Q: What does GGA-PBEsol give for K4SnP2 (R-3m)?
A: The elastic modulus C33 is 20.66 GPa, the elastic modulus C44 is 6.20 GPa, the isotropic Poisson ratio (VRH) is 0.291, the longitudinal wave speed cL in a polycrystal is 3.387 km s⁻¹, the isotropic aggregate VS is 1.837 km s⁻¹ and the θD from the mean sound velocity is 185.7 K.

Q: What does DFT-LDA give for cubic vanadium mononitride?
A: The density of states within about 0.2 eV of the Fermi energy is 0.799 states/eV per atom and the ⟨vF⟩ is 4.615 10⁵ m/s.

Q: What does GGA-PBEsol give for Be3B2O6 (#136) (under uniaxial strain of -2% in the [100] direction)?
A: The strain-induced change in total energy is 1.853 meV atom⁻¹ and the uniaxial stress (tension positive) is -4.245 GPa.

Experimentally, unstrained MgTe (β, wurtzite, P63mc) has a band gap of 3.49 eV (direct).
Task: estimate the r²SCAN result for wurtzite magnesium telluride (#186) (biaxial ε∥ = +2%, (0001) plane).
Answer: theoretical direct gap Eg,dir 2.934 eV